Computed values

compound, space group, method, lattice parameter along the a axis [Å], lattice parameter c [Å], crystallographic density D_x [g cm⁻³], mean nearest-neighbour distance [Å], minimum first-shell coordination distance d_min of Zn [Å], longest Zn bond length in the first coordination shell [Å]
Zn2SnGeO6, R3, PBEsol, 5.161, 13.58, 6.648, 1.944, 1.979, 1.998